pristine RuAl (110) facet, surface Ru atom (bonded to 6 Al and 4 Ru, and to Cl of the adsorbate; level with the adsorbate-free surface's top heavy atom; one of 2 alike) beside reacted NbCl5 (split into Cl3Nb (on Al and Ru) and 2 × Cl (on Al and Ru)), surface coverage 1.00 nm⁻² / r²SCAN+rVV10 (remark: other products may be lower) / distance from Ru to its nearest bonded Al neighbour 2.51 Å / largest bonded Ru–Al distance 2.63 Å / length of the shortest ruthenium–ruthenium bond 2.92 Å / longest Ru-Ru bond distance 3.07 Å / bond length between surface Ru and adsorbate Cl 2.46 Å